formula	symmetry	case	functional	calculated largest Eg near the Fermi energy [eV]	calculated gap between the highest occupied and lowest unoccupied levels [eV]
NaAu3ZrTe4	P-43m	-	HSE06 hybrid DFT	1.397	1.397
Zr6PS9Te2	-	free-standing 2D crystal, middle pair	HSE06 hybrid DFT	1.533	1.533